Computed values

| Crystal | Space group | Case | Theory | Result |
|---|---|---|---|---|
| trigonal WLiRbO4 | P31c, #159 | - | DFT (PBEsol) | heat of formation -2.26 eV per atom |
| Sc6WO12 | R-3 | +2.4% biaxial strain in the (0001) plane | r2SCAN meta-GGA | mean in-plane stress σ∥ (positive = tensile) 7.025 GPa |
| rhombohedral Sn8AuPt3 | R-3, #148 | at a pressure of 4.5 GPa | r2SCAN meta-GGA | volume per atom 22.9 Å3/atom |
| CsLaO2 | R-3m | - | DFT (PBEsol) | heat of formation -2.63 eV per atom |
| orthorhombic Ga4BPAs4 | Imm2, #44 | +1% isotropic strain within the (100) plane | DFT (PBEsol) | volume per atom 20.5 Å3/atom |
| tetragonal AlHg2NaS4 | I-42m, #121 | - | HSE06 hybrid DFT | calculated band gap Eg 2.00 eV |
| rhombohedral Cu3Ir2Mo3 | R32, #155 | - | HSE06 hybrid DFT | calculated band gap Eg 0.00 eV |
| tetragonal Al2CuCo | I4/mmm, #139 | under uniaxial strain of -1% in the [110] direction | WC | DOS near EF (about ±0.2 eV) 0.476 states/eV per atom |
| monoclinic Cr2CoSe4 | C2/m, #12 | +1.5% isotropic strain within the (001) plane | DFT (PBEsol) | longest Se–neighbour distance in the first coordination sphere 2.568 angstrom; εzz (z normal to the (001) plane) -1.156 % |
| tetragonal Rb2SCl4Br2 | I4/mmm, #139 | - | r2SCAN meta-GGA | volume per atom 28.9 Å3/atom |
| tetragonal InAg2AsSe4 | I-4, #82 | - | r2SCAN meta-GGA | orientationally averaged effective hole mass (harmonic average) 0.859 m0 |
| tetragonal Nb4Ti | I4/m, #87 | - | DFT-LDA | DOS near EF (about ±0.2 eV) 1.621 states/eV per atom |